Simulation summary

- Ca2CrO3Br (P4/nmm): r2SCAN+rVV10 (remark: not the ground state) net spin moment 0.43 μB per atom